Calculated properties

## ν-dysprosium orthoborate (space group P-1)
G0W0 from r2SCAN, before the exciton results
remark: 4f levels left out
theoretical G0W0 band gap without excitonic effects: 8.27 eV

## LiBeH3 (space group P-1)
G0W0 from r2SCAN, before the exciton results
theoretical G0W0 band gap without excitonic effects: 7.71 eV

## vacancy-ordered double perovskite rubidium hexabromostannate(IV) (space group Fm-3m)
G0W0 from r2SCAN, before the exciton results
theoretical G0W0 band gap without excitonic effects: 3.51 eV

## YH2Br (space group P21/m)
G0W0 from r2SCAN, before the exciton results
theoretical G0W0 band gap without excitonic effects: 4.40 eV

## BaZn2(BO3)2 (space group P212121)
G0W0 from r2SCAN, before the exciton results
theoretical G0W0 band gap without excitonic effects: 6.22 eV

## Cs2CaH4 (space group I4/mmm)
G0W0 from r2SCAN, before the exciton results
theoretical G0W0 band gap without excitonic effects: 5.60 eV

## Rb<sub>2</sub>Mg<sub>2</sub>AsP (space group P4mm)
G0W0 from r2SCAN, before the exciton results
theoretical G0W0 band gap without excitonic effects: 2.62 eV

## LiAlS<sub>2</sub> (lithium aluminum disulfide) (space group I-42d)
G0W0 from r2SCAN, before the exciton results
theoretical G0W0 band gap without excitonic effects: 5.55 eV

## CaWO<sub>4</sub> (calcium wolframate) (space group I4<sub>1</sub>/a)
G0W0 from r2SCAN, before the exciton results
theoretical G0W0 band gap without excitonic effects: 6.57 eV

## Li<sub>3</sub>Ga<sub>2</sub>AlO<sub>6</sub> (space group C2/m)
G0W0 from r2SCAN, before the exciton results
theoretical G0W0 band gap without excitonic effects: 7.59 eV

## Ba(NH<sub>2</sub>)<sub>2</sub> (barium diamide) (space group I4<sub>1</sub>/amd)
G0W0 from r2SCAN, before the exciton results
theoretical G0W0 band gap without excitonic effects: 4.75 eV

## 12R-K<sub>2</sub>LiAlF<sub>6</sub>
G0W0 from r2SCAN, before the exciton results
theoretical G0W0 band gap without excitonic effects: 12.74 eV

## Mg2SnO4 (space group P4122)
G0W0 from r2SCAN, before the exciton results
theoretical G0W0 band gap without excitonic effects: 5.79 eV

## KH<sub>4</sub>F<sub>5</sub> (space group P422)
G0W0 from r2SCAN, before the exciton results
theoretical G0W0 band gap without excitonic effects: 13.19 eV

## vacancy-ordered double perovskite rubidium hexachlorozirconate (space group Fm-3m)
G0W0 from r2SCAN, before the exciton results
theoretical G0W0 band gap without excitonic effects: 6.54 eV

## Ca<sub>2</sub>BeSi<sub>2</sub>O<sub>7</sub> (space group P-42<sub>1</sub>m)
G0W0 from r2SCAN, before the exciton results
theoretical G0W0 band gap without excitonic effects: 8.31 eV

## CdAlCl<sub>4</sub> (space group P-3)
G0W0 from r2SCAN, before the exciton results
theoretical G0W0 band gap without excitonic effects: 5.08 eV

## NaLiO (space group P4/nmm)
G0W0 from r2SCAN, before the exciton results
theoretical G0W0 band gap without excitonic effects: 6.72 eV

## ordered GaSe<sub>0.5</sub>S<sub>0.5</sub> (space group P6<sub>3</sub>mc)
G0W0 from r2SCAN, before the exciton results
theoretical G0W0 band gap without excitonic effects: 2.54 eV

## Zn<sub>3</sub>(SO<sub>4</sub>)<sub>2</sub>(TeO<sub>3</sub>) (space group P1)
G0W0 from r2SCAN, before the exciton results
theoretical G0W0 band gap without excitonic effects: 7.07 eV

## Cs<sub>2</sub>MgSiSe<sub>4</sub> (space group I-42m)
G0W0 from r2SCAN, before the exciton results
theoretical G0W0 band gap without excitonic effects: 4.64 eV

## diaspore-type scandium oxide hydroxide
G0W0 from r2SCAN, before the exciton results
theoretical G0W0 band gap without excitonic effects: 7.62 eV

## Ca<sub>2</sub>GeSiN<sub>4</sub> (space group Pc)
G0W0 from r2SCAN, before the exciton results
theoretical G0W0 band gap without excitonic effects: 5.10 eV

## K<sub>4</sub>CrMoO<sub>8</sub> (space group P2<sub>1</sub>/m)
G0W0 from r2SCAN, before the exciton results
theoretical G0W0 band gap without excitonic effects: 6.19 eV

## alpha-NaOH (space group Cmcm)
G0W0 from r2SCAN, before the exciton results
theoretical G0W0 band gap without excitonic effects: 6.86 eV

## SrCaTiO<sub>4</sub> (space group Ama2)
G0W0 from r2SCAN, before the exciton results
theoretical G0W0 band gap without excitonic effects: 6.55 eV

## LiB<sub>3</sub>O<sub>5</sub> (LBO) (space group Pna2<sub>1</sub>)
G0W0 from r2SCAN, before the exciton results
theoretical G0W0 band gap without excitonic effects: 11.40 eV

## (H3O)K3(HSO4)4 (space group P1)
G0W0 from r2SCAN, before the exciton results
theoretical G0W0 band gap without excitonic effects: 9.77 eV

## RbLaO<sub>2</sub> (space group R-3m)
G0W0 from r2SCAN, before the exciton results
theoretical G0W0 band gap without excitonic effects: 5.43 eV

## berlinite (aluminium orthophosphate) (space group P3<sub>1</sub>21)
G0W0 from r2SCAN, before the exciton results
theoretical G0W0 band gap without excitonic effects: 9.71 eV

## Cs<sub>2</sub>GaAlH<sub>4</sub> (space group Pmma)
G0W0 from r2SCAN, before the exciton results
theoretical G0W0 band gap without excitonic effects: 1.82 eV

## NaPF<sub>6</sub> (sodium hexafluorophosphate) (space group R-3)
G0W0 from r2SCAN, before the exciton results
theoretical G0W0 band gap without excitonic effects: 13.65 eV